DFT results

Task: estimate the PET-OMat-S (machine-learned potential) result for Hg substituting for Ga (site 2 of 5) in Ga5Al3N8 (P3m1) (1 in 15).
Answer: substitution energy 4.7 eV

Q: What does r2SCAN+D3(BJ) give for Ga substituting for Ge in BeGeAs2 (R3m) (1 in 7) (remark: doubtful: it includes the strain energy of another functional's geometry)?
A: The substitution energy is -0.4 eV.